With hybrid DFT (HSE06), we obtain for the monoclinic Mn2S4Ti (110) surface (space group C2/m) (film 9.4 angstroms in thickness) (remark: doubtful: it includes the strain energy of another functional's geometry) a specific surface energy of 0.13 J/m². With HISS, we obtain for the (110) surface of Au7Ag2In2 (space group C2/m) (12.4 Å film) (remark: doubtful: it includes the strain energy of another functional's geometry) a specific surface energy of 0.89 J/m². With DFT-PBEsol, we obtain for the tetragonal Au2Mg3Pt (110) surface (space group P4/mmm) (film 9.0 angstroms in thickness) a specific surface energy of 1.10 J/m². With DFT (r2SCAN), we obtain for the rhombohedral BaMgPdSr (11-20) surface (space group R3m) (film 9.1 angstroms in thickness) a specific surface energy of 0.47 J/m². With DFT (r2SCAN), we obtain for the monoclinic Ca3Ga2Pt4 (010) surface (space group C2/m) (film 4.2 angstroms in thickness) a specific surface energy of 1.04 J/m². Calculations on the (110) surface of YRhPdZn (space group F-43m) (11.4 Å film) with SevenNet-l3i5 (machine-learned potential) yield a specific surface energy of 0.72 J/m². With PET-OMAD-S (machine-learned potential), we obtain for the tetragonal Sc5Se4Si (100) surface (space group I4/m) (film 4.3 angstroms in thickness) a specific surface energy of 1.06 J/m². Calculations on the rhombohedral AlCoCu6 (11-20) surface (space group R-3m) (film 4.0 angstroms in thickness) with HISS (remark: doubtful: it includes the strain energy of another functional's geometry) yield a specific surface energy of 1.45 J/m². Calculations on the orthorhombic FeNi5 (110) surface (space group Pmmm) (film 4.0 angstroms in thickness) with PET-OMat-S (machine-learned potential) yield a specific surface energy of 2.01 J/m². Calculations on the tetragonal CaPt3Si (100) surface (space group I4mm) (film 6.0 angstroms in thickness) with N12 (remark: doubtful: it includes the strain energy of another functional's geometry) yield a specific surface energy of 1.40 J/m². With DFT-PBEsol, we obtain for the (100) surface of LaGaAl3 (space group I4mm) (10.6 Å film) a specific surface energy of 1.08 J/m². With DFT (LDA), we obtain for the (010) surface of CuSbSe (space group Pnma) (10.2 Å film) (remark: doubtful: it includes the strain energy of another functional's geometry) a specific surface energy of 0.53 J/m². With PET-MAD-S 1.6 (machine-learned potential), we obtain for the tetragonal SbTaTi (100) surface (space group I4/mmm) (film 8.0 angstroms in thickness) a specific surface energy of 1.76 J/m². Calculations on the (11-20) surface of TiSiC2 (space group P3m1) (8.1 Å film) with MACE-MPA-0+D3(BJ) (machine-learned potential) yield a specific surface energy of 2.40 J/m². Calculations on the orthorhombic AlRu3Sc2 (100) surface (space group Cmmm) (film 6.5 angstroms in thickness) with r²SCAN+SOC (remark: doubtful: it includes the strain energy of another functional's geometry) yield a specific surface energy of 2.19 J/m². With DFT (r2SCAN), we obtain for the (010) surface of La2RhGa (space group P21/m) (5.9 Å film) a specific surface energy of 0.94 J/m². Calculations on the orthorhombic NaO3 (010) surface (space group Imm2) (film 8.1 angstroms in thickness) with hybrid DFT (HSE06) (remark: doubtful: it includes the strain energy of another functional's geometry) yield a specific surface energy of 0.53 J/m². Calculations on the (001) surface of Y3Cu4Si2 (space group C2/m) (7.7 Å film) with hybrid DFT (HSE06) (remark: doubtful: it includes the strain energy of another functional's geometry) yield a specific surface energy of 1.19 J/m². With DFT-PBEsol, we obtain for the tetragonal Mo4NbW2 (110) surface (space group I4mm) (film 11.1 angstroms in thickness) a specific surface energy of 3.21 J/m². With hybrid DFT (HSE06), we obtain for the (001) surface of MgMnF4 (space group C2/c) (7.3 Å film) a specific surface energy of 0.52 J/m². With hybrid DFT (HSE06), we obtain for the (100) surface of SrLaNiO4 (space group I4mm) (3.8 Å film) (remark: doubtful: it includes the strain energy of another functional's geometry) a specific surface energy of 0.86 J/m². Calculations on the hexagonal C2GaGeV4 (11-20) surface (space group P-6m2) (film 7.3 angstroms in thickness) with HSE12 (remark: doubtful: it includes the strain energy of another functional's geometry) yield a specific surface energy of 2.75 J/m². Calculations on the L12 Rh3Ti (111) surface (film 13.2 angstroms in thickness) with hybrid DFT (HSE06) (remark: doubtful: it includes the strain energy of another functional's geometry) yield a specific surface energy of 2.33 J/m². With hybrid DFT (HSE06), we obtain for the tetragonal MoRh3Zn2 (110) surface (space group P4/mmm) (film 4.0 angstroms in thickness) (remark: doubtful: it includes the strain energy of another functional's geometry) a specific surface energy of 2.16 J/m². With r²SCAN+rVV10, we obtain for the (100) surface of VNi (space group P4/nmm) (8.8 Å film) a specific surface energy of 3.31 J/m². With DFT (r2SCAN), we obtain for the rhombohedral Pb5S3Te2 (010) surface (space group R-3m) (film 8.7 angstroms in thickness) a specific surface energy of 0.25 J/m². With PET-OMat-S (machine-learned potential), we obtain for the orthorhombic AuCa3Pd2 (010) surface (space group Cmmm) (film 7.4 angstroms in thickness) a specific surface energy of 0.68 J/m². With r²SCAN+D3(BJ)-ATM, we obtain for the orthorhombic O2Sr (100) surface (space group Immm) (film 6.3 angstroms in thickness) a specific surface energy of 1.01 J/m². Calculations on the (100) surface of Cu2CdSiS4 (space group I-42m) (13.5 Å film) with SCAN+rVV10 (remark: doubtful: it includes the strain energy of another functional's geometry) yield a specific surface energy of 1.04 J/m². Calculations on the monoclinic Ni5Pd2Pt2 (100) surface (space group C2/m) (film 20.8 angstroms in thickness) with DFT-PBEsol yield a specific surface energy of 2.34 J/m². Calculations on the monoclinic AsNa2Tl (010) surface (space group P21/m) (film 6.8 angstroms in thickness) with DFT-PBEsol yield a specific surface energy of 0.38 J/m². Calculations on the tetragonal AgAlMg2S4 (100) surface (space group I-42m) (film 14.2 angstroms in thickness) with DFT (LDA) (remark: doubtful: it includes the strain energy of another functional's geometry) yield a specific surface energy of 0.99 J/m².